Simulation summary

YFe2Si2 (I4/mmm, #139), (1 0 5) slab by r²SCAN -> surface energy 1.83 J/m²
Mn3FeCo4 (P4/mmm, #123), (1 0 0) slab by r²SCAN -> surface energy 2.41 J/m²
BeGeAs2 (I-42d, #122), (1 1 2) slab by r2SCAN+rVV10 (remark: may be polar) -> surface energy 1.21 J/m²
Sr3Lu4O9 (R32, #155), (01-15) slab by r²SCAN -> surface energy 1.19 J/m²
ScFeGe (P-62m), (11-21) surface by r²SCAN -> surface energy 1.55 J/m²
L10 AgAu (P4/mmm), (100) surface by r²SCAN -> surface energy 1.04 J/m²
δ′-Ti2N, (1 0 1) slab by r²SCAN -> surface energy 2.62 J/m²
Fe2VSi (Fm-3m), (110) surface by r²SCAN -> surface energy 2.39 J/m²
L12 Cu3Au, (1 1 1) slab by r²SCAN -> surface energy 1.33 J/m²
ZrAuGa (P-6m2, #187), (0001) slab by r²SCAN -> surface energy 1.67 J/m²
B2AsP (I-42d, #122), (1 1 6) slab by r2SCAN+rVV10 (remark: may be polar) -> surface energy 2.06 J/m²
Sc2AlSi2 (P4/mbm, #127), (3 0 1) slab by r²SCAN -> surface energy 1.45 J/m²
ZrFe4Si2 (Pnnm, #58), (0 2 1) slab by r²SCAN -> surface energy 2.34 J/m²
alpha-BiNbO4, (1 0 1) slab by r²SCAN -> surface energy 0.71 J/m²
MgGeAs2 (I-42d, #122), (1 0 0) slab by r2SCAN+rVV10 -> surface energy 0.90 J/m²
Cu13Ag7 (P1, #1), (2 1 -2) slab by r²SCAN -> surface energy 1.20 J/m²